Task: estimate the r²SCAN result for NH4CsF2 (space group Pnma).
Answer: effective hole mass parallel to b 5.7 m_e, a-axis hole effective mass 12 m_e and hole effective mass along c 20 m_e

Task: estimate the r²SCAN result for Sr2NiPd2 (space group Immm).
Answer: electric field gradient (EFG) V_zz at strontium nuclei -5.11 ×10²¹ V/m², EFG asymmetry (Sr) 0.76, modulus of the strontium nuclear quadrupole coupling e²Qq/h 37.7 MHz, highest pure quadrupole resonance frequency of strontium 5.98 MHz, electric field gradient (EFG) V_zz at nickel nuclei -1.14 ×10²¹ V/m² and EFG asymmetry (Ni) 0.43

Q: What does r²SCAN+rVV10 give for Rb3PaPu2Se6 (space group C2/m)?
A: The charge-current spin polarization P_j is 100 %.

Task: estimate the r²SCAN result for La2PtGa2 (space group C2/m).
Answer: average volume per atom 25.1 A^3/atom

Q: What does r²SCAN give for Ti4AuC2 (space group Cmcm)?
A: The average Bader charge of Ti is 1.49 e, the average Bader charge of Au is -1.89 e and the average Bader charge of C is -2.05 e.

Task: estimate the r²SCAN result for Rh6AuIn5 (space group Cmmm).
Answer: plasma frequency ω_p 4.03 eV, rms band velocity at the Fermi level 7.39 ×10⁵ m/s, resistivity–mean free path product (ρλ) 23.7 ×10⁻¹⁶ Ω m², ω_p,min 3.99 eV, maximum plasma energy ħω_p 4.09 eV and ρλ along the most favorable axis 21.9 ×10⁻¹⁶ Ω m²

Task: estimate the HSE result for CuMoSbO6 (space group P42nm).
Answer: highest Cu on-site moment magnitude within atom-centered spheres 0.77 μ_B and highest Mo on-site moment magnitude within atom-centered spheres 0.51 μ_B

Q: What does r²SCAN give for LaMn2P2 (space group I4/mmm)?
A: The intensity reflection coefficient at 450 nm is 42 %, the intensity reflection coefficient at 550 nm is 43 %, the intensity reflection coefficient at 633 nm is 42 % and the intensity reflection coefficient at 650 nm is 42 %.

Task: estimate the r²SCAN+rVV10 shifted to the HSE06 gap result for KLaTeSe (space group R3m).
Answer: refractive index for 589 nm light polarised normal to the c axis 2.65 and refractive index along the c axis at 589 nm 2.42

Task: estimate the r²SCAN result for BaPt2GaGe (space group P4/nmm).
Answer: E_f -0.83 eV/atom

Task: estimate the r²SCAN+rVV10 result for Tl3Pa2PuTe6 (space group C2/m).
Answer: centroid of the occupied Te 5p PDOS (E_VBM = 0) -3.23 eV

Q: What does r²SCAN+U give for Ca2MnTaO6 (space group P-1)?
A: The average Bader charge of Ca is 1.61 e, the average Bader charge of Mn is 1.86 e, the average Bader charge of Ta is 2.97 e and the average Bader charge of O is -1.34 e.

Task: estimate the r²SCAN+U+rVV10 result for TlPuTiCl6 (space group C2/c).
Answer: E_f -1.92 eV/atom

Task: estimate the r²SCAN result for Sc2IrPtGa4 (space group Amm2).
Answer: average Bader charge of Sc 1.63 e, average Bader charge of Ir -1.76 e, average Bader charge of Pt -1.72 e and average Bader charge of Ga 0.06 e

Task: estimate the r²SCAN result for Ag2Zn3 (space group Immm).
Answer: spectral extent of optical hyperbolicity 0.00 eV and mean imaginary part of the interband dielectric function from 800 to 2500 nm 35

Q: What does r²SCAN give for LaCo2Ga2 (space group P4/nmm)?
A: The average volume per atom is 17.9 A^3/atom.

Q: What does HSE give for VSI (space group P21/m)?
A: The computed band gap is 0.18 eV.

Q: What does r²SCAN+rVV10 give for Na2MnPa2Se6 (space group C2/m)?
A: The average Bader charge of Na is 0.86 e, the average Bader charge of Mn is 1.20 e, the average Bader charge of Pa is 2.10 e and the average Bader charge of Se is -1.19 e.

Task: estimate the r²SCAN+rVV10 result for Ba2MnZrSe5 (space group Cmc21).
Answer: hull distance 27 meV per atom, cohesion energy 4.86 eV/atom and mass density 5.36 g/cm³

Task: estimate the r²SCAN result for Ta2BSb (space group P63/mmc).
Answer: ⟨V_Bader⟩(Ta) 14.0 Å^3, ⟨V_Bader⟩(B) 12.8 Å^3 and ⟨V_Bader⟩(Sb) 24.4 Å^3

Task: estimate the r²SCAN+rVV10 result for Cs2AgHoCl6 (space group Fm-3m).
Answer: VB1–VB2 splitting 0.00 eV

Q: What does r²SCAN give for WMo4Al (space group C2/m)?
A: The elastic stiffness C46 is -1.3 GPa.

Task: estimate the r²SCAN+rVV10 result for BaY2Se3 (space group P-3m1).
Answer: plasma frequency ω_p 4.07 eV, rms band velocity at the Fermi level 6.47 ×10⁵ m/s, resistivity–mean free path product (ρλ) 20.5 ×10⁻¹⁶ Ω m², ω_p,min 3.42 eV, maximum plasma energy ħω_p 4.36 eV and ρλ along the most favorable axis 17.9 ×10⁻¹⁶ Ω m²

Q: What does r²SCAN+rVV10 give for C4HN7O3 (space group P21/c)?
A: The E_f is 0.29 eV/atom.